{"compound": "silanol-terminated SiO2(101) in the α-cristobalite structure, αOH = 4.9 OH/nm² (single silanols only)", "system": "reaction O-Hf(C5H5)(NMe2)2* → O-HfH(C5H5)(NMe2)* + MeN=CH2 (β-hydride elimination; following O-H* + HfCp(NMe2)3 → O-Hf(C5H5)(NMe2)2* + HNMe2; the grafted Hf is bonded to one O of the surface), 1.63 nm² cell", "method": "r2SCAN+rVV10", "length of the newly formed Hf-H bond in the product [Å]": 1.89}